Calculated properties

Compound; Space group; System; Functional; Remark; Result
Cu₂Ta₃NbSb₆; Fmm2; -; optB86b-vdW; -; density of states N(E) averaged over approximately EF ± 0.4 eV 0.546 states/eV per atom
rhombohedral arsenic; -; Sn substitutional, 1 out of 54; LDA; -; computed E_LUMO − E_HOMO 0.000 eV
LaN2; Fm-3m; (110) surface, 4.1 Å film; LDA; -; density of states N(E) averaged over approximately EF ± 0.2 eV 0.739 states/eV per atom
PbSn₃Te₄; Cmmm; -; PBEsol0; -; computed Eg 0.57 eV
Fe3Ni; R-3m; (0001) surface, 4.0 Å film; HISS; -; magnetic moment 2.50 μB per atom
MgAg₂SiS₄(100) surface; I4̄2m; 13.7 Å thick; r2SCAN; -; ionisation energy 6.50 eV
V₄ZnGeC₂(112̄0) surface; P6̄m2; 5.9 Å thick; r2SCAN; -; "average nearest-neighbor distance 2.091 Å; geometric slab thickness excluding atomic radii 4.917 Å; minimum interatomic distance 1.904 Å"
Ti4AgAl5; P4/mmm; neutral Al vacancy (site 1 of 3), 40-atom cell, from the pure elements; LDA; doubtful: it includes the strain energy of another functional's geometry; formation energy 2.94 eV
Sc₂PBi(112̄0) surface; R3m; 7.4 Å thick; HSE06; doubtful; electron work function 3.91 eV
Ag₇InSn₂; C2/m; -; WC; -; computed Eg 0.00 eV
TaNb₆In; Pm3̄; -; HSE06; -; density of states N(E) averaged over approximately EF ± 0.4 eV 0.762 states/eV per atom
Cd₅ZnS₆; Pm; neutral vacancy on the Cd sublattice (site 2 of 5), cell size N_atoms = 24; LDA; doubtful; "total spin magnetic moment of the cell 0.335 μB; highest spin magnetic moment among all atomic sites 0.120 μB"
NbAu₂(101̄0) surface; P6/mmm; 12.0 Å thick; r2SCAN; -; computed Eg 0.00 eV
Sc₂Cu₂Sn; Cmmm; -; vdW-DF3-opt1; -; density of states N(E) averaged over approximately EF ± 0.2 eV 0.785 states/eV per atom
ZrNi₈Zn₃; P3m1; neutral vacancy on the Zn sublattice (next to 12 Ni and 4 Zn), cell size N_atoms = 36; LDA; -; density of states N(E) averaged over approximately EF ± 0.4 eV 1.081 states/eV per atom
γ2-Mn₅Al₈; -; Zn substituting for Mn (next to 6 Al and 6 Mn), 1 out of 10; r²SCAN+rVV10; -; "density of states N(E) averaged over approximately EF ± 0.4 eV 0.486 states/eV per atom; spin polarisation near the Fermi level -24.04 %; total spin magnetic moment of the cell 26.19 μB; highest spin magnetic moment among all atomic sites 3.377 μB"